First-principles data

[v2-sregTM] La3In2, (010)-oriented film, thickness ≈ 7 Å: electron work function = 4.11 eV